At the rev-vdW-DF2 level, an ordered monolayer of C6H6O (R-OH → RO* + ½ H2, R = phenyl) on clean Cu(111) single-crystal surface (5.21 molecules per nm², 2 per cell) (remark: this kind of calculation missed its lab check; such tilts were far too large) shows a mean tilt of the tails from the surface normal of 4.5 degrees.